r2SCAN+rVV10 run on C6H6 in Pbca, +0.75% biaxial strain in the (010) plane finished: directionally averaged hole effective mass (harmonic mean) = 2.338 m_0
LDA run on CoNi in R-3m finished: net spin moment = 1.10 μ_B/atom; vs measured: Co0.5Ni0.5 (alloy, Fm-3m): saturation moment per atom 1.14 μB
BEEF-vdW run on Hg7Ag2 in P-31m (remark: doubtful: it relaxed to a cell whose proportions differ from the given one's by over 8%) finished: E_form = 0.19 eV per atom
PET-MAD-S 1.6 (machine-learned potential) run on Ca4SSe3 in R-3m finished: E_form = -2.36 eV per atom
HSE06@PBE run on Mg2SnSiN4 in I-4, -1% uniaxial strain along [001] finished: calculated energy gap = 3.39 eV
GGA-PBEsol run on ThBi in R-3m, -1% uniaxial strain along [0001] finished: average volume per atom = 29.9 Å^3/atom
r²SCAN run on YAgCuPb in F-43m (remark: without LO-TO splitting) finished: highest Γ-point phonon frequency = 151 cm^-1
r²SCAN run on U2RuGa8 in P4/mmm (remark: not the ground state) finished: calculated energy gap = 0.00 eV
PBEsol+DMFT run on WV3S2Se6 in P3m1 finished: largest persistent d-electron local moment in the paramagnet = 0.584 μ_B, instantaneous d-shell moment (maximum over sites) = 1.862 μ_B, quasi-particle mass in units of the bare band mass = 1.556
r²SCAN run on BaSrCo2O6 in P4/mmm, started as P4/m finished: average volume per atom = 11.5 Å^3/atom
CHGNet 0.3.0 (machine-learned potential) run on LaNi2TaO6 in R3 finished: arithmetic mean of the Voigt and Reuss shear moduli = 41.15 GPa, VRH Young's modulus = 110.8 GPa, C11 = 192.4 GPa, C12 = 108.1 GPa, C13 = 85.72 GPa, C33 = 152.9 GPa
SCAN run on BeCd2SSe2 in Cm finished: calculated energy gap = 1.69 eV
SevenNet-0 (machine-learned potential) run on BaSrLi2S2F2 in P4mm finished: average volume per atom = 19.2 Å^3/atom
HSE run on In2VF6 in C2/m, spins ferromagnetic finished: maximum spin magnetic moment on a single atom = 1.021 μ_B
PET-OMat-S (machine-learned potential) run on Mn2Ga3 in P-3m1, -3.6% biaxial strain in the (0001) plane finished: average volume per atom = 14.7 Å^3/atom
PET-OMAD-S+D3(BJ) (machine-learned potential) run on Be2ZnSe3 in Cc finished: E_form = -0.71 eV per atom
r²SCAN run on TiMo2Si3Ge3 in C2, +2.4% uniaxial strain along [010] finished: unit-cell parameter a = 4.767 Å, b-axis lattice constant = 8.435 Å, unit-cell edge length c = 6.538 Å, mass density = 6.846 g/cc, average nearest-neighbor distance = 2.560 Å, smallest first-neighbour distance of silicon = 2.547 Å
r²SCAN run on SrB2PtO6 in R-3, -3.6% biaxial strain in the (0001) plane, other dimensions held (remark: doubtful: two programs disagree under PBEsol) finished: E(ε) − E(0) = 37.30 meV/atom
mBEEF run on C2H6Cl2SO in P2_1 finished: calculated Eg (direct) = 3.037 eV
GGA-PBEsol run on B11 TiAg finished: calculated energy gap = 0.00 eV
HLE17 run on Fe6Ga2N in P4/mmm finished: net spin moment = 1.58 μ_B/atom
optB88-vdW run on Sc2Zn3Si in Fmmm (remark: doubtful: it includes the strain energy of another functional's geometry) finished: E_form = -0.46 eV per atom
HSE run on Ba2FeTaO6 in P4/mmm, on the lattice of Sr2FeTaO6 finished: net spin moment = 0.50 μ_B/atom
SCAN run on Ti2Co4GaAl in P4/mmm (remark: doubtful: it includes the strain energy of another functional's geometry) finished: E_form = -0.55 eV per atom